Calculated properties

| Formula | Case | Theory | Remark | Result |
|---|---|---|---|---|
| amorphous gallium zinc oxide with an atomic Ga:Zn ratio of 5:1 | O atom (of a hydroxyl; neighbours Ga at 1.92 Å (which has 5 O), Ga at 2.17 Å (5 O); H at 0.970 Å; 0.97 Å from the defect) at interstitial H (charge -1; as a hydroxyl; nearest metals Ga at 2.3 Å, Ga at 2.3 Å, Zn at 3.0 Å, Ga at 3.0 Å and Ga at 3.1 Å) | LAK on r2SCAN geometries | such values missed their lab check; a learned potential made the glass; the structure isn't a minimum in HSE06; metals trap two of the electrons | ¹⁷O quadrupolar coupling constant C_Q 6.19 MHz; asymmetry η_Q of the quadrupole coupling tensor 0.87 |
| a-In–Ga–Zn–O with cation ratio In:Ga:Zn = 2:1:2 | O atom (bonded to 3 In and 1 Zn; 2.47 Å from the defect) at interstitial H (charge -1; as a hydroxyl; nearest metals In at 2.6 Å, In at 2.6 Å, Zn at 2.8 Å, In at 2.9 Å and Zn at 3.1 Å) | r2SCAN meta-GGA | such values missed their lab check; a learned potential made the glass; it may ionize in a larger cell; metals trap two of the electrons, and in HSE06 such forms are almost never as stable as charge +1 | ¹⁷O quadrupolar coupling constant C_Q 2.60 MHz; asymmetry η_Q of the quadrupole coupling tensor 0.43 |
| a-In–Ga–Zn–O with cation ratio In:Ga:Zn = 3:2:1 | O atom (bonded to 2 In and 2 Ga; 2.61 Å from the defect) at an O vacancy (charge 0; the missing O was bonded to 2 In, 1 Ga and 1 Zn; nearest metals In at 1.7 Å, Ga at 1.8 Å, Zn at 2.2 Å, In at 2.4 Å and In at 3.4 Å) | HSE06 on r2SCAN geometries | such values missed their lab check; a learned potential made the glass | ¹⁷O quadrupolar coupling constant C_Q -2.09 MHz |
| amorphous indium zinc oxide with an atomic In:Zn ratio of 1:2 | O atom (bonded to 2 In and 2 Zn; 3.36 Å from the defect) at interstitial H (charge +1; as a hydroxyl; nearest metals Zn at 2.5 Å, Zn at 2.5 Å, Zn at 2.7 Å, Zn at 2.7 Å and In at 2.8 Å) | r2SCAN meta-GGA | such values missed their lab check; a learned potential made the glass | ¹⁷O quadrupolar coupling constant C_Q 3.46 MHz; asymmetry η_Q of the quadrupole coupling tensor 0.40 |